{"compound": "GeSb₂S₄", "space_group": "I-4m2", "method": "MACE-MPA-0 (machine-learned potential)", "remark": "without LO-TO splitting", "highest zone-center phonon [cm⁻¹]": 225}
{"compound": "AuIn", "space_group": "P4/mmm", "system": "input structure: Cmmm, No. 65", "measured": "AuIn (phase not stated): formation enthalpy -10.8 kcal/mol (298.15 K)", "method": "PET-OMat-S (machine-learned potential)", "formation energy [eV per atom]": -0.1}
{"compound": "cubic strontium chloride", "system": "+1% biaxial strain parallel to (001)", "method": "DFT (PBE)", "electron effective mass [electron masses]": 0.39}
{"compound": "SnZnPF", "space_group": "P4/mmm", "method": "DFT (PBE)", "bulk modulus [GPa]": 47}
{"compound": "TiNiAl2", "space_group": "P3m1", "method": "SevenNet-l3i5 (machine-learned potential)", "shear modulus (Hill average) [GPa]": 22.80, "Young's modulus (Hill average) [GPa]": 64.14, "elastic constant C11 [GPa]": 116.1, "elastic constant C12 [GPa]": 98.04, "elastic constant C13 [GPa]": 111.8, "elastic constant C33 [GPa]": 222.4}
{"compound": "HfZr₂Al", "space_group": "Fm-3m", "method": "PET-OMat-S (machine-learned potential)", "volume [Å³ per atom]": 21}
{"compound": "GaY₅N₆", "space_group": "P-6m2", "method": "PBE0@PBE", "calculated band gap [eV]": 2.6}
{"compound": "Y₂Sc₂InN₅", "space_group": "R3m", "method": "PET-OMat-S (machine-learned potential)", "bulk modulus [GPa]": 167}